Simulation summary

- an isolated pair of neutral Sr and Ir atoms, lowest electronic state found, head-on collision, by centre-of-mass energy: scalar-relativistic LDA (remark: not checked against measurements) closest-approach distance at 300 eV 0.943 Å, closest-approach distance at 1000 eV 0.706 Å, closest-approach distance at 3000 eV 0.518 Å
- gas-phase reaction Ir(C5Me5)(chd) + H2 → IrH(chd) + C5Me5H, chd: 1,3-cyclohexadiene: r2SCAN-D4//PBE0-D3(BJ) (remark: not checked against measurements; the saddle lies below the separated products; oxidative addition wasn't searched) single-step enthalpy barrier at 298 K from separated reactants 123.2 kJ/mol
- C substituting for O in a TiN(001)/monoclinic ZrO₂(010)/TiN(001) stack carrying 5.5 extra O atoms per nm², 0.8 Å from the electrode's outer plane at interface 1, at a site bonded to 1 Ti + 2 Zr, 9.2×10¹³ per cm²: DFT-PBEsol (remark: one site in one model; the defect moves or rebonds away from this site; includes another atom's leaving its site; includes a wider rearrangement of the stack; not checked against measurements) defect formation energy at the Fermi energy of the electrode relative to graphite and O₂ molecules 4.32 eV
- free-standing (011) slab of monoclinic (P21/c) Hf₀.₅Zr₀.₅O₂ with 8 cation layers, Hf and Zr in alternate planes, bare: r2SCAN on r2SCAN+rVV10 geometries (remark: not checked against measurements) surface energy σ (mean of both faces) 1.7 J/m², energy with respect to the bulk monoclinic (P21/c) phase 488.7 meV per cation, abs. face-to-face vacuum-level offset 0.00 eV
- inward hydrogen diffusion at NiSi₂(111) (Si-terminated), 2.0 H atoms/nm², from its most stable site on the surface to that up to 2.58 Å deep, no tunneling: BEEF-vdW + harmonic transition-state theory on rescaled rev-vdW-DF2 geometries and vibrations (remark: not checked against measurements) lg(k/s⁻¹) at 200 °C -5.4, lg(k/s⁻¹) at 300 °C -2.2, lg(k/s⁻¹) at 400 °C 0.1
- Zn_W defect in a free-standing 2H-WS₂ monolayer: r2SCAN+rVV10 (remark: a lower bound, as the guest's own compounds aren't counted; not checked against measurements) E^f[D^0] at the W-rich limit, with hcp Zn as the Zn reservoir 5.06 eV, E^f[D^0] at the S-rich limit, with hcp Zn as the Zn reservoir 2.51 eV
- the gas-phase ligand exchange ReF6 + Si2H6 → ReHF5 + SiH3SiH2F: CCSD(T)//ωB97X-D3(BJ) (remark: not checked against measurements; strong spin-orbit coupling is left out) heat of reaction ΔH at 298 K -43.5 kJ/mol
- outward C diffusion at CoSi₂(111) (Si-terminated), 2.0 C atoms/nm², from its most stable site 2.58 to 5.16 Å deep to that up to 2.58 Å deep: r2SCAN+rVV10 + harmonic transition-state theory on rescaled rev-vdW-DF2 geometries and vibrations (remark: not checked against measurements; the thin clean slab is slightly more stable with its upper planes slid; a whole plane shifted sideways, so it may depend on the slab's size; metastable, as a structure with a displaced host atom lies lower; the saddle leads to a state with a displaced host atom) lg(k/s⁻¹) at 200 °C 4.8, lg(k/s⁻¹) at 300 °C 6.3, lg(k/s⁻¹) at 400 °C 7.3
- the sublimation 1/2 Ga2(C7H17N2)2Cl2H2(s) → GaC7ClH18N2(g) (C7H17N2 has SMILES CN(C)CC(C)(C)C[NH-]), molecular crystal, space group P21/c, 2 formula units per primitive cell: r2SCAN+rVV10//rev-vdW-DF2 (remark: the same calculation in rev-vdW-DF2 missed its lab check on differences between like compounds) sublimation energy excluding zero-point and thermal contributions 135.0 kJ/mol, ΔH_sub(298 K) estimated as ΔE_static − 2RT 130.1 kJ/mol
- Ga-Zn-O in the amorphous phase (Ga:Zn at. ratio 2:1), O atom (bonded to 3 Ga at 1.86 to 1.90 Å), defect-free, quenched sample 1: HSE06 on r2SCAN geometries (remark: such values missed their lab check; a learned potential made the glass) nuclear quadrupole coupling constant C_Q of ¹⁷O 5.17 MHz
- reaction BOCH(CH2N(CH3)2)(CH3)* → dmap* + B* on Cu(111), dmap: 1-dimethylamino-2-propoxide: r2SCAN+rVV10//rev-vdW-DF2 (remark: the same calculation in rev-vdW-DF2 missed its lab check) barrier height from the adsorbed reactant to the transition state 2.59 eV
- gas-phase negative ion formation via e⁻ + WO₂I → WOI⁻ + O: r2SCAN-D4//ωB97X-D3(BJ) (remark: not checked against measurements; a ground state's spin is unsure) thermochemical threshold at 0 K 5.76 eV
- 2H-WS2 (P63/mmc) with Ta on 2% of the W sites (3.7×10²⁰ cm⁻³), bulk layered crystal, periodic array of neutral dopants, at the undoped r2SCAN+rVV10 lattice, no spin-orbit coupling: LAK on r2SCAN+rVV10 geometries (remark: not checked against measurements) E_F depth below E_V (undoped host in the RBA, same hole density p) 0.277 eV, rigid-band DOS at E_F of the host at the same p-type carrier concentration 2.1e+21 per eV per cm³
- gas-phase oxidative-addition pathway from PtCl₂(CO) + H₂O to PtH(OH)Cl₂(CO): PBE0-D3(BJ)//ωB97X-D3(BJ) (remark: the same calculation in ωB97M-V missed its lab check on activation energies) activation enthalpy ΔH‡ at 298 K for the singlet pathway from isolated reactants 82.2 kJ/mol
- zinc-blende AlAs (F4̄3m, No. 216), Oᵢ: DFT-HSE06 (remark: a further charge may be stable; a lower state may be missing; this method missed its lab check) highest stable charge q 0.00 e, lowest stable charge state -2 e
- substitutional Mo on the Ni site in amorphous Ni₅₀Ta₅₀, mean over sites: PBEsol on r2SCAN geometries (remark: not checked against measurements; a learned potential made the glass; only 1 site gave a value; sites were chosen for an easy hop of the host's atom) vacancy exchange barrier with a neighboring Ni vacancy 2.29 eV
- monoclinic HfO2 (P21/c), Bi on Hf's site, charge -1, atom: Hf with 7 O at 1.99 to 2.25 Å, 3.9 Å from the defect: DFT-r2SCAN Hf Bader charge q (ground state) 2.63 e, Δq_Bader(Hf) relative to the pristine bulk -0.02 e
- transition state in the aqueous cleavage of the Si-O bond of Si(CH3)3-OSi(OH)3 (a cluster model of a silylated oxide or low-k film) by water (helped by H2PO4⁻), 3 further explicit waters, etchant at 1 mol/L, direct path with no adduct; at this point: Si-O forms, Si-O breaks and 4 H transfers: ωB97M-V/SMD//B3LYP-D4 Wiberg index of the scissile Si–O bond to the leaving group 0.18, IAO charge on the central Si atom 1.52 e, intrinsic atomic orbital (IAO) charge of the departing oxygen -0.90 e, WBI(Si–O, forming) 0.44
- amorphous indium gallium zinc oxide with an atomic ratio of In:Ga:Zn = 4:1:1, O atom (bonded to 3 In and 1 Ga; 2.86 Å from the defect) at an O vacancy holding one H (charge -1; as H on metal; the missing O was bonded to 3 In and 1 Ga; nearest metals In at 1.6 Å, In at 1.7 Å, In at 2.5 Å, In at 3.3 Å and In at 3.4 Å): DFT-r2SCAN (remark: such values missed their lab check; a learned potential made the glass; it may ionize in a larger cell; metals trap two of the electrons, and in HSE06 such forms are almost never as stable as charge +1) nuclear quadrupole coupling constant C_Q of ¹⁷O 2.29 MHz, EFG tensor asymmetry 0.34
- gas-phase dissociation TiMeCl2 → TiCl2 + CH3: PBE0-D3(BJ)//ωB97X-D3(BJ) (remark: not checked against measurements) bond dissociation energy (BDE) at 0 K 2.47 eV
- gas-phase reaction Ni(vtms)(CO)3 → Ni(vtms)(CO)2 + CO, vtms: vinyltrimethylsilane: a collision-limit estimate on ωB97M-V//PBE0-D3(BJ) (remark: not checked against measurements) log10 of an upper bound on the high-pressure rate constant in s⁻¹ at 200 °C 12.0, log10 of an upper bound on the high-pressure rate constant in s⁻¹ at 300 °C 13.0
- gas-phase dissociative ionization e⁻ + AlMe(SH) → Al(SH)⁺ + CH3 + 2 e⁻: ωB97M-V//ωB97X-D3(BJ) (remark: not checked against measurements) thermochemical threshold at 0 K 10.15 eV
- amorphous SiO₂ with 4.1×10¹⁴ OH/cm², reaction BuCCH → C6H10(HO)* (in which the surface's Si-O bond parts, with what it took from the surface in brackets; BuCCH = 1-hexyne), 1.45 nm² cell, gas at 10 Pa: transition-state theory on HSE06-D3(BJ)//r2SCAN+rVV10 (remark: r2SCAN+rVV10 missed its lab check on sticking probabilities; one patch of a glass that a learned potential made; the slab has a lower form; with estimated vibrations) log₁₀ of the net reaction rate per surface site (s⁻¹) at 150 °C, side reactions ignored -18.9, log₁₀ of the net reaction rate per surface site (s⁻¹) at 250 °C, side reactions ignored -15.6, log₁₀ of the net reaction rate per surface site (s⁻¹) at 350 °C, side reactions ignored -13.3, log₁₀ of the net reaction rate per surface site (s⁻¹) at 450 °C, side reactions ignored -11.6
- clean surface of InGaZnO₄ in the amorphous phase, C atom (bonded to H, O and 2 C) of intact adsorbed AlMe2(OiPr), coverage 0.86 per nm²: PBEsol ΔSCF on r2SCAN+rVV10 geometries (remark: its lab check passed, but had no case like this; one small patch, and a learned potential made the glass) C 1s core-electron binding energy (CEBE) from the adsorbate-free substrate's vacuum level on a scale anchored to one measured line 291.97 eV